DFT results

Mo1 N1 Ta1 [P4/nmm, no. 129], sodium incorporated on the molybdenum sublattice, sublattice concentration 1/8 by GGA-PBEsol -> energy of substitution 4.10 eV
4H-GeC [P63mc], neutral Ge vacancy (site 2 of 2), 32-atom cell by AM05 (remark: doubtful) -> net magnetic moment of the simulation cell (spin only) 0.439 μ_B, maximum spin magnetic moment on a single atom 0.218 μ_B
Mg1 Pt2 Ta1 [P4/mmm, no. 123], (110) face, 12.1 Å slab by DFT-LDA -> D(E) averaged from about 0.2 eV below to about 0.2 eV above E_F 0.616 states/eV per atom
PtIn5 [I4/mcm], (100) surface, 10.5 Å film by r2SCAN+SOC (remark: doubtful: it includes the strain energy of another functional's geometry) -> surface energy per unit area 0.59 J/m²
Ag12Zn3Ga [P4/mmm], neutral Ag vacancy (site 5 of 5), 32-atom cell, from the pure elements by r2SCAN meta-GGA -> formation enthalpy 0.55 eV
Ba2 O4 V1 [P21/c, no. 14], arsenic incorporated on the oxygen sublattice (site 4 of 4), sublattice concentration 1/16 by GGA-PBEsol -> D(E) averaged from about 0.4 eV below to about 0.4 eV above E_F 0.399 states/eV per atom, spin polarization near E_F 68.41 %, net magnetic moment of the simulation cell (spin only) 3 μ_B, maximum spin magnetic moment on a single atom 0.695 μ_B
La2Cu2O5 [Pbam] by r2SCAN+D3(BJ) -> formation energy per atom -2.41 eV/atom
Cr1 H6 K3 [Fm-3m, no. 225], (110) face, 11.9 Å slab by r2SCAN meta-GGA -> electron affinity (EA) 1.27 eV
tetragonal strontium molybdate, copper incorporated on the molybdenum sublattice, sublattice concentration 1/4 by SCAN+rVV10 -> net magnetic moment of the simulation cell (spin only) 5 μ_B, maximum spin magnetic moment on a single atom 0.965 μ_B
Au2 Cu1 Ta1 [P4/mmm, no. 123] by GGA-PBEsol -> cell volume per atom 15.6 Å³/atom
protactinium diphosphide [P4/nmm, no. 129], neutral vacancy on the phosphorus sublattice (8-fold site), P-rich limit, 24-atom supercell by r2SCAN meta-GGA -> formation enthalpy 1.58 eV
Fe4 Si2 Zr1 [P42/mnm, no. 136], (100) face, 3.4 Å slab by HSE06 hybrid DFT -> D(E) averaged from about 0.2 eV below to about 0.2 eV above E_F 0.466 states/eV per atom, spin polarization near E_F -5.83 %, maximum spin magnetic moment on a single atom 3.035 μ_B
Ge1 La2 S5 [Pbam, no. 55], neutral lithium interstitial, 32-atom supercell, elemental reference states by GGA-PBEsol (remark: doubtful: a reported test of magnetic order or of stability may not show what is said of it) -> formation enthalpy -1.43 eV
Ca2 P3 Pt7 Sc1 [I-4m2, no. 119], neutral vacancy on the platinum sublattice (site 3 of 4), 26-atom supercell, elemental reference states by r2SCAN meta-GGA -> formation enthalpy 1.74 eV
As3 Ba1 [C2/m, no. 12] by PET-OMat-S (machine-learned potential) -> K_0 34 GPa
Cd1 Pb1 Se2 [C2/m, no. 12], lithium incorporated on the lead sublattice (site 1 of 2), sublattice concentration 1/12 by r2SCAN+rVV10 -> computed width of the largest electronic gap close to E_F 0.687 eV, computed electronic gap between occupied and empty levels 0.000 eV
Rh1 Zn1, (110) film, thickness ≈ 10 Å by HSE06 hybrid DFT -> vacuum work function 4.86 eV
SrCr2As2 [I4/mmm], neutral H interstitial, 25-atom cell by r2SCAN+rVV10 (remark: not the ground state) -> D(E) averaged from about 0.4 eV below to about 0.4 eV above E_F 0.540 states/eV per atom, spin polarization near E_F -2.37 %, net magnetic moment of the simulation cell (spin only) 29.68 μ_B, maximum spin magnetic moment on a single atom 2.994 μ_B
Cd4 Hg1 S3 Te2 [Cm, no. 8], antimony incorporated on the tellurium sublattice (site 1 of 2), sublattice concentration 1/6 by HSE06 hybrid DFT -> computed electronic gap between occupied and empty levels 0.000 eV
V5S8 [C2/m], Br substituting for S (site 2 of 3), 1 in 16 by vdW-DF2 (remark: doubtful: the moment doesn't fit the electron count, so bands are partly filled on this k-mesh) -> net magnetic moment of the simulation cell (spin only) 9.14 μ_B, maximum spin magnetic moment on a single atom 1.642 μ_B
Hf1 N2 Nb1 Zr1 [R3m, no. 160], boron incorporated on the nitrogen sublattice (next to 3 Hf and 3 Zr), 12.5% B-doped by HSE06 hybrid DFT -> D(E) averaged from about 0.4 eV below to about 0.4 eV above E_F 0.279 states/eV per atom
YCd3 [Immm] by DFT-LDA -> D(E) averaged from about 0.4 eV below to about 0.4 eV above E_F 0.336 states/eV per atom
Au1 Pd9 Sn2 [P4/mmm, no. 123], neutral tin antisite on the palladium site (site 1 of 4), 24-atom supercell, elemental reference states by HSE06 hybrid DFT (remark: doubtful: it includes the strain energy of another functional's geometry) -> formation enthalpy -2.00 eV
trirutile Ta2VO6 by OFR2 (remark: not the ground state) -> computed electronic gap between occupied and empty levels 0.154 eV